DFT results

Crystal  Symmetry  System  Functional  Calculated bandgap energy [eV]
FeB<sub>2</sub>  #62  +2% biaxial strain in the (010) plane, other dimensions held  GLLB-SC  0.77